Computed values

DFT-r2SCAN run on SnMnSbAsO₈ (Cm) (remark: doubtful) finished: electronic DOS in a window of about ±0.4 eV centered on the Fermi energy = 0.066 states/eV per atom, spin polarisation near the Fermi level = 61.86 %
revTPSS run on NbTiGe₂ (Cmmm), tantalum at the titanium position (Ta_Ti), dopant: Ta, 25% finished: electronic DOS in a window of about ±0.4 eV centered on the Fermi energy = 0.523 states/eV per atom
DFT (LDA) run on Hf₂SSe₂Te (P3m1), bromine at the tellurium position (Br_Te), dopant: Br, 25% (remark: doubtful) finished: electronic DOS in a window of about ±0.4 eV centered on the Fermi energy = 0.212 states/eV per atom
DFT-PBE run on Al₃Ir (P6₃/mmc) finished: electronic DOS in a window of about ±0.4 eV centered on the Fermi energy = 0.228 states/eV per atom
rev-vdW-DF2 run on HfZr2CN2 (P3m1), neutral Zr vacancy (next to 3 C and 3 N), 24-atom cell finished: electronic DOS in a window of about ±0.4 eV centered on the Fermi energy = 0.175 states/eV per atom
DFT-PBEsol run on NbTa₃ (Fm3̄m) finished: electronic DOS in a window of about ±0.4 eV centered on the Fermi energy = 1.299 states/eV per atom
DFT-PBE run on CdLi₂SiGe₂ (R3m), zinc at the lithium position (Zn_Li) (site 2 of 2), 1 out of 8 finished: electronic DOS in a window of about ±0.4 eV centered on the Fermi energy = 0.244 states/eV per atom
DFT-PBEsol run on Co₄Fe₃MnB₄ (Amm2) finished: electronic DOS in a window of about ±0.4 eV centered on the Fermi energy = 0.867 states/eV per atom, spin polarisation near the Fermi level = -19.88 %, maximum site-projected spin moment = 1.705 μ_B, enthalpy of mixing ΔH_mix from the Fmmm end members FeCoB and MnCoB = -0.725 meV/atom
DFT-r2SCAN run on PtCo₃GeSi₃ (R3) finished: electronic DOS in a window of about ±0.4 eV centered on the Fermi energy = 0.373 states/eV per atom
DFT-PBEsol run on Zn₃V (Pm3̄m), niobium at the vanadium position (Nb_V), 1 out of 8 finished: electronic DOS in a window of about ±0.4 eV centered on the Fermi energy = 0.484 states/eV per atom
DFT-PBEsol run on bcc Ta finished: electronic DOS in a window of about ±0.4 eV centered on the Fermi energy = 1.301 states/eV per atom
SCAN run on full-Heusler Ga₂IrLi finished: electronic DOS in a window of about ±0.4 eV centered on the Fermi energy = 0.367 states/eV per atom
MS2 run on rocksalt HfN (Fm3̄m) finished: electronic DOS in a window of about ±0.4 eV centered on the Fermi energy = 0.276 states/eV per atom
r2SCAN+rVV10 run on anti-CdI2-type Ta₂C, neutral tantalum monovacancy (V_Ta), supercell size: 27 atoms finished: electronic DOS in a window of about ±0.4 eV centered on the Fermi energy = 0.369 states/eV per atom
DFT-r2SCAN run on tetragonal WSi₂, ε_biaxial = +1%, strain plane (001) finished: electronic DOS in a window of about ±0.4 eV centered on the Fermi energy = 0.103 states/eV per atom
DFT-PBEsol run on Y₂PCl₃ (P4/mmm) (remark: doubtful) finished: electronic DOS in a window of about ±0.4 eV centered on the Fermi energy = 0.223 states/eV per atom
DFT-PBE run on NiPdGe (Pmn2₁) finished: electronic DOS in a window of about ±0.4 eV centered on the Fermi energy = 0.389 states/eV per atom
DFT-r2SCAN run on CrCuBr₄ (P2/m), sulfur at the bromine position (S_Br) (next to 1 Cr and 2 Cu), 1 out of 16 finished: electronic DOS in a window of about ±0.4 eV centered on the Fermi energy = 0.438 states/eV per atom, spin polarisation near the Fermi level = 86.63 %, net magnetic moment of the simulation cell (spin only) = 11 μ_B, maximum site-projected spin moment = 3.025 μ_B
DFT-PBEsol run on EuB₆ (Pm3̄m) finished: electronic DOS in a window of about ±0.4 eV centered on the Fermi energy = 1.004 states/eV per atom, spin polarisation near the Fermi level = 95.20 %, maximum site-projected spin moment = 6.479 μ_B
DFT-PBE run on TaSiC₂ (R3m), neutral tantalum monovacancy (V_Ta), supercell size: 28 atoms finished: electronic DOS in a window of about ±0.4 eV centered on the Fermi energy = 0.242 states/eV per atom
DFT-PBEsol run on WN (P3m1), neutral boron interstitial defect (Bᵢ), 36-atom supercell at +1% (0001) epitaxial strain finished: electronic DOS in a window of about ±0.4 eV centered on the Fermi energy = 0.433 states/eV per atom
r2SCAN+D3(BJ) run on ReW₂NbS₈ (Pmm2) finished: electronic DOS in a window of about ±0.4 eV centered on the Fermi energy = 0.322 states/eV per atom
rev-vdW-DF2 run on W₂As₂IBr (Pm) finished: electronic DOS in a window of about ±0.4 eV centered on the Fermi energy = 0.514 states/eV per atom, enthalpy of mixing ΔH_mix from the Pm end members WAsI and WAsBr = 13.93 meV/atom
DFT-PBE run on Cu₆SeS₅ (P3m1) finished: electronic DOS in a window of about ±0.4 eV centered on the Fermi energy = 0.349 states/eV per atom
rev-vdW-DF2 run on PtZrSSe₃ (P3m1) finished: electronic DOS in a window of about ±0.4 eV centered on the Fermi energy = 0.150 states/eV per atom
WC run on TiZrC₂ (R3̄m) finished: electronic DOS in a window of about ±0.4 eV centered on the Fermi energy = 0.172 states/eV per atom
DFT-PBEsol run on MnP-type PtSi, neutral platinum monovacancy (V_Pt), 32-atom supercell at -2% (001) epitaxial strain finished: electronic DOS in a window of about ±0.4 eV centered on the Fermi energy = 0.248 states/eV per atom
DFT-PBEsol run on SnC (Pnnm) finished: electronic DOS in a window of about ±0.4 eV centered on the Fermi energy = 0.109 states/eV per atom
DFT-r2SCAN run on NbCrP (Pnma) (remark: doubtful: the cell's symmetry or starting geometry may have kept it from a lower structure) finished: electronic DOS in a window of about ±0.4 eV centered on the Fermi energy = 0.473 states/eV per atom, spin polarisation near the Fermi level = 8.89 %, maximum site-projected spin moment = 1.988 μ_B
DFT-PBEsol run on PdPt₃Co₄ (Cmmm) finished: electronic DOS in a window of about ±0.4 eV centered on the Fermi energy = 1.198 states/eV per atom, spin polarisation near the Fermi level = -58.70 %, maximum site-projected spin moment = 1.831 μ_B
r2SCAN+D3(BJ)-ATM+SOC run on WC-type NbN finished: electronic DOS in a window of about ±0.4 eV centered on the Fermi energy = 0.101 states/eV per atom
DFT-PBE run on Al₈RuTaTi₂ (Amm2), neutral aluminum monovacancy (V_Al) (next to 6 Al, 2 Ru, 1 Ta and 3 Ti), supercell size: 36 atoms finished: electronic DOS in a window of about ±0.4 eV centered on the Fermi energy = 0.531 states/eV per atom